Computed values

* ZnP2 [P6_3/mmc, #194]: HISS+SOC (remark: without LO-TO splitting) highest-frequency Γ mode without LO–TO splitting 429 cm⁻¹